- Pnnm FeAs2(101) on Amm2 BaTiO3(100): r2SCAN+rVV10 with HSE06 band edges valence band discontinuity ΔE_v (positive if higher in the film) 2.48 eV, conduction band discontinuity ΔE_c (positive if higher in the film) 0.289 eV
- rhombohedral Bi2Te2S(0001) on top of monoclinic CaTiSiO5(100): r2SCAN+rVV10 with HSE06 band edges valence band discontinuity ΔE_v (positive if higher in the film) 2.86 eV, conduction band discontinuity ΔE_c (positive if higher in the film) -1.64 eV
- cubic RbH(110) on top of rhombohedral Al2O3(0001): r2SCAN+rVV10 with HSE06 band edges valence band discontinuity ΔE_v (positive if higher in the film) 2.05 eV, conduction band discontinuity ΔE_c (positive if higher in the film) -2.24 eV
- rhombohedral KTbS2(0001) on top of cubic Mg2Sn(111): r2SCAN+rVV10 with HSE06 band edges (remark: 4f levels left out) valence band discontinuity ΔE_v (positive if higher in the film) -1.99 eV, conduction band discontinuity ΔE_c (positive if higher in the film) 1.11 eV
- monoclinic HgCdO2(100) on top of zircon-type YVO4(100): r2SCAN+rVV10 with HSE06 band edges valence band discontinuity ΔE_v (positive if higher in the film) 1.26 eV, conduction band discontinuity ΔE_c (positive if higher in the film) -1.34 eV
- cubic C(100) on top of pyroxene-type BiGaO3(100): r2SCAN+rVV10 with HSE06 band edges valence band discontinuity ΔE_v (positive if higher in the film) 1.57 eV, conduction band discontinuity ΔE_c (positive if higher in the film) 3.93 eV
- F-43m SiGe(110) on I-42d CuGaS2(101): r2SCAN+rVV10 with HSE06 band edges valence band discontinuity ΔE_v (positive if higher in the film) 0.942 eV, conduction band discontinuity ΔE_c (positive if higher in the film) -0.234 eV
- C2/c CaAl4O7(100) on Cmcm KCuO2(010): r2SCAN+rVV10 with HSE06 band edges valence band discontinuity ΔE_v (positive if higher in the film) -0.564 eV, conduction band discontinuity ΔE_c (positive if higher in the film) 2.37 eV
- tetragonal KN3(100) on top of t-ZrO2(101): r2SCAN+rVV10 with HSE06 band edges valence band discontinuity ΔE_v (positive if higher in the film) 0.838 eV, conduction band discontinuity ΔE_c (positive if higher in the film) 0.666 eV
- F-43m InSb(100) on Fd-3m Ge(100), fit 2: r2SCAN+rVV10 with HSE06 band edges valence band discontinuity ΔE_v (positive if higher in the film) -0.247 eV, conduction band discontinuity ΔE_c (positive if higher in the film) -0.830 eV [measured: the interface of Ge with InSb: valence band offset 0 eV (in size, (110) face, amorphous Ge overlayer, photoemission), conduction band offset 0.5 eV (Ge's edge is the higher, (110) face, amorphous Ge on InSb(110), photoemission)]
- orthorhombic Na2S5(001) on top of orthorhombic Ba2ZnBi2(010): r2SCAN+rVV10 with HSE06 band edges valence band discontinuity ΔE_v (positive if higher in the film) -1.94 eV, conduction band discontinuity ΔE_c (positive if higher in the film) 0.805 eV
- tetragonal KAgO(110) on top of TiO2(101) (I41/amd): r2SCAN+rVV10 with HSE06 band edges valence band discontinuity ΔE_v (positive if higher in the film) 0.0606 eV, conduction band discontinuity ΔE_c (positive if higher in the film) -0.572 eV
- tetragonal SrO2(001) on top of orthorhombic SrSnO3(010): r2SCAN+rVV10 with HSE06 band edges valence band discontinuity ΔE_v (positive if higher in the film) 0.598 eV, conduction band discontinuity ΔE_c (positive if higher in the film) 1.73 eV
- cubic SrTiO3(110) on top of monoclinic Cu2SnS3(010): r2SCAN+rVV10 with HSE06 band edges valence band discontinuity ΔE_v (positive if higher in the film) -2.58 eV, conduction band discontinuity ΔE_c (positive if higher in the film) 0.154 eV
- cubic InAs(110) on top of cubic MnS(100): r2SCAN+rVV10 with HSE06 band edges valence band discontinuity ΔE_v (positive if higher in the film) 0.0369 eV, conduction band discontinuity ΔE_c (positive if higher in the film) -2.49 eV
- orthorhombic InS(010) on top of cubic SrZrO3(110), coincidence cell 2: r2SCAN+rVV10 with HSE06 band edges valence band discontinuity ΔE_v (positive if higher in the film) 1.83 eV, conduction band discontinuity ΔE_c (positive if higher in the film) -1.13 eV
- P63/mmc MoTe2(0001) on Pn-3m Cu2O(111): r2SCAN+rVV10 with HSE06 band edges valence band discontinuity ΔE_v (positive if higher in the film) 0.0358 eV, conduction band discontinuity ΔE_c (positive if higher in the film) -0.708 eV
- Pa-3 RuS2(100) on Pnma NaMgF3(101): r2SCAN+rVV10 with HSE06 band edges valence band discontinuity ΔE_v (positive if higher in the film) 3.80 eV, conduction band discontinuity ΔE_c (positive if higher in the film) -4.06 eV
- orthorhombic Zn2SnO4(101) [spinel (111)] on top of cubic Ar(111), coincidence cell 2: r2SCAN+rVV10 with HSE06 band edges valence band discontinuity ΔE_v (positive if higher in the film) 4.85 eV, conduction band discontinuity ΔE_c (positive if higher in the film) -2.74 eV
- trigonal MgI2(0001) on top of orthorhombic KCuO2(110): r2SCAN+rVV10 with HSE06 band edges valence band discontinuity ΔE_v (positive if higher in the film) -1.16 eV, conduction band discontinuity ΔE_c (positive if higher in the film) 0.0371 eV
- cubic SnTe(100) on top of tetragonal MgF2(100): r2SCAN+rVV10 with HSE06 band edges valence band discontinuity ΔE_v (positive if higher in the film) 7.18 eV, conduction band discontinuity ΔE_c (positive if higher in the film) -2.19 eV
- F-43m AlP(110) on I-42d CuBSe2(101): r2SCAN+rVV10 with HSE06 band edges valence band discontinuity ΔE_v (positive if higher in the film) -1.01 eV, conduction band discontinuity ΔE_c (positive if higher in the film) -1.09 eV
- tetragonal ZnCN2(110) on top of cubic InP(110): r2SCAN+rVV10 with HSE06 band edges valence band discontinuity ΔE_v (positive if higher in the film) -1.09 eV, conduction band discontinuity ΔE_c (positive if higher in the film) 2.45 eV
- orthorhombic Zn2SnO4(001) [spinel (100)] on top of tetragonal GeO2(110): r2SCAN+rVV10 with HSE06 band edges valence band discontinuity ΔE_v (positive if higher in the film) 0.846 eV, conduction band discontinuity ΔE_c (positive if higher in the film) -0.0883 eV
- cubic BaS(100) on top of cubic InAs(110), coincidence cell 2: r2SCAN+rVV10 with HSE06 band edges valence band discontinuity ΔE_v (positive if higher in the film) -1.55 eV, conduction band discontinuity ΔE_c (positive if higher in the film) 1.23 eV
- trigonal CaO2H2(0001) on top of cubic PbSe(100): r2SCAN+rVV10 with HSE06 band edges valence band discontinuity ΔE_v (positive if higher in the film) -2.38 eV, conduction band discontinuity ΔE_c (positive if higher in the film) 3.45 eV
- orthorhombic GdScO3(100) on top of tetragonal CuInS2(110): r2SCAN+rVV10 with HSE06 band edges (remark: 4f levels left out) valence band discontinuity ΔE_v (positive if higher in the film) -2.40 eV, conduction band discontinuity ΔE_c (positive if higher in the film) 2.70 eV
- P21/c Mg3P2O8(011) on P63mc ZnO(11-20): r2SCAN+rVV10 with HSE06 band edges valence band discontinuity ΔE_v (positive if higher in the film) -1.42 eV, conduction band discontinuity ΔE_c (positive if higher in the film) 3.31 eV
- rhombohedral GeSb2Te4(0001) on top of rhombohedral MgAl2Se4(0001): r2SCAN+rVV10 with HSE06 band edges valence band discontinuity ΔE_v (positive if higher in the film) 0.747 eV, conduction band discontinuity ΔE_c (positive if higher in the film) -0.984 eV
- monoclinic MnPS3(001) on top of cubic ZnGa2O4(111): r2SCAN+rVV10 with HSE06 band edges valence band discontinuity ΔE_v (positive if higher in the film) -1.11 eV, conduction band discontinuity ΔE_c (positive if higher in the film) -2.54 eV
- half-Heusler YNiSb(100) on top of tetragonal LaCuOS(001): r2SCAN+rVV10 with HSE06 band edges valence band discontinuity ΔE_v (positive if higher in the film) 1.24 eV, conduction band discontinuity ΔE_c (positive if higher in the film) -1.21 eV
- cubic BaSnO3(100) on top of hexagonal MoSe2(0001): r2SCAN+rVV10 with HSE06 band edges valence band discontinuity ΔE_v (positive if higher in the film) -1.03 eV, conduction band discontinuity ΔE_c (positive if higher in the film) 0.155 eV